C7H11NOS in P-1, No. 2 by r2SCAN+rVV10 -> electrons per atom (filled shells, C 2p) 2.8, band centre from the valence band top (filled shells, C 2p) -5.21 eV, electrons per atom (filled shells, H 1s) 0.7, band centre from the valence band top (filled shells, H 1s) -5.65 eV, electrons per atom (filled shells, O 2p) 4.7, band centre from the valence band top (filled shells, O 2p) -3.31 eV
Ti2PdSb in P4/mmm by r2SCAN -> electrons per atom (filled shells, Sb 5p) 3.7, band centre from the Fermi level (filled shells, Sb 5p) -4.38 eV
ThHg2Cd in Fm-3m by r2SCAN -> electrons per atom (filled shells, Th 6d) 3.6, band centre from the Fermi level (filled shells, Th 6d) -2.68 eV, electrons per atom (filled shells, Th 5f) 0.6, band centre from the Fermi level (filled shells, Th 5f) -1.52 eV, electrons per atom (filled shells, Hg 5d) 9.8, band centre from the Fermi level (filled shells, Hg 5d) -7.94 eV
NaAlCr2O8 in C2/m, No. 12 by r2SCAN -> electrons per atom (filled shells, Al 3p) 0.6, band centre from the valence band top (filled shells, Al 3p) -4.55 eV, electrons per atom (filled shells, Cr 3d) 3.9, band centre from the valence band top (filled shells, Cr 3d) -3.94 eV, electrons per atom (filled shells, O 2p) 4.7, band centre from the valence band top (filled shells, O 2p) -2.45 eV
LiAgSb2Se4 in P2/m, No. 10 by r2SCAN -> electrons per atom (filled shells, Ag 4d) 9.9, band centre from the valence band top (filled shells, Ag 4d) -4.07 eV, electrons per atom (filled shells, Sb 5s) 2.0, band centre from the valence band top (filled shells, Sb 5s) -8.85 eV, electrons per atom (filled shells, Sb 5p) 2.4, electrons per atom (filled shells, Se 4p) 4.7
La4TiO4Se4 in C2/m, No. 12 by r2SCAN -> electrons per atom (filled shells, O 2p) 4.7, band centre from the valence band top (filled shells, O 2p) -3.32 eV, electrons per atom (filled shells, Se 4p) 4.7, band centre from the valence band top (filled shells, Se 4p) -1.48 eV
NdS2 in P4/nmm, No. 129 by r2SCAN -> electrons per atom (filled shells, Nd 5d) 1.8, electrons per atom (filled shells, S 3p) 4.5, band centre from the Fermi level (filled shells, S 3p) -3.03 eV
delafossite EuCuO2 by r2SCAN+U -> electrons per atom (filled shells, Eu 5d) 1.2, band centre from the Fermi level (filled shells, Eu 5d) -3.52 eV, electrons per atom (filled shells, Eu 4f) 6.3, band centre from the Fermi level (filled shells, Eu 4f) -1.39 eV, electrons per atom (filled shells, Cu 3d) 9.6, band centre from the Fermi level (filled shells, Cu 3d) -2.45 eV
LaIrPO in P4/nmm, No. 129 by r2SCAN -> electrons per atom (filled shells, La 5d) 1.4, band centre from the Fermi level (filled shells, La 5d) -4.55 eV, electrons per atom (filled shells, La 4f) 0.2, band centre from the Fermi level (filled shells, La 4f) -3.58 eV, electrons per atom (filled shells, Ir 5d) 7.8, band centre from the Fermi level (filled shells, Ir 5d) -4.32 eV
beta-NaAlO2 by r2SCAN -> electrons per atom (filled shells, Al 3p) 0.7, band centre from the valence band top (filled shells, Al 3p) -2.65 eV, electrons per atom (filled shells, O 2p) 5.3, band centre from the valence band top (filled shells, O 2p) -1.63 eV
Mo4Rh3Pt2 in C2/m, No. 12 by r2SCAN -> electrons per atom (filled shells, Mo 4d) 5.1, band centre from the Fermi level (filled shells, Mo 4d) -2.84 eV, electrons per atom (filled shells, Rh 4d) 8.2, band centre from the Fermi level (filled shells, Rh 4d) -3.12 eV, electrons per atom (filled shells, Pt 5d) 8.8, band centre from the Fermi level (filled shells, Pt 5d) -4.28 eV
MgScInCl6 in P-31c, No. 163 by r2SCAN+rVV10 -> electrons per atom (filled shells, Sc 3d) 1.5, electrons per atom (filled shells, In 5s) 2.0, band centre from the valence band top (filled shells, In 5s) -1.83 eV, electrons per atom (filled shells, In 5p) 0.7, electrons per atom (filled shells, Cl 3p) 5.5, band centre from the valence band top (filled shells, Cl 3p) -3.02 eV
Y5AuSn3 in P6_3/mcm, No. 193 by r2SCAN -> electrons per atom (filled shells, Sn 5p) 3.2, band centre from the Fermi level (filled shells, Sn 5p) -2.11 eV
CuMnGeS4 in Imma, No. 74 by r2SCAN -> electrons per atom (filled shells, Cu 3d) 9.6, band centre from the Fermi level (filled shells, Cu 3d) -2.58 eV, electrons per atom (filled shells, Mn 3d) 5.3, band centre from the Fermi level (filled shells, Mn 3d) -3.71 eV, electrons per atom (filled shells, Ge 4s) 1.4, band centre from the Fermi level (filled shells, Ge 4s) -9.63 eV
TiMnFeSb in F-43m by r2SCAN -> electrons per atom (filled shells, Sb 5s) 1.5, band centre from the Fermi level (filled shells, Sb 5s) -11.43 eV, electrons per atom (filled shells, Sb 5p) 3.9, band centre from the Fermi level (filled shells, Sb 5p) -5.07 eV
SrCa7Mn5Ti3O24 in Cm, No. 8 by r2SCAN+U -> electrons per atom (filled shells, Mn 3d) 4.8, band centre from the valence band top (filled shells, Mn 3d) -4.05 eV, electrons per atom (filled shells, Ti 3d) 1.9, band centre from the valence band top (filled shells, Ti 3d) -3.43 eV, electrons per atom (filled shells, O 2p) 5.1, band centre from the valence band top (filled shells, O 2p) -2.36 eV